Calculated properties

Calculations on monoclinic Cs$_{3}$BiCl$_{6}$ [P2$_{1}$/c] with PBE yield a calculated density of 3.32 g/cc, an energy above the lowest-energy combination of other phases of 8 meV atom⁻¹ and a cohesive energy of 3.02 eV per atom. In experiments on Cs3BiCl6 (C2/c), the density is 3.64 g/cm³ (298 K).